compound	system	theory	Bader charge of the Ti atom [e]	total Bader charge of the ligands [e]	outward displacement of the Ti atom [Å]	length of the Ti atom's shortest bond to the surface [Å]	number of the Ti atom's remaining bonds to the surface
clean anatase TiO2 (101) slab	top Ti atom (originally bonded to 5 O) carrying 1 acac (the surface has 1 H on its O atoms), 1.55 nm² cell	r2SCAN+rVV10	2.35	-0.57	0.22	1.83	5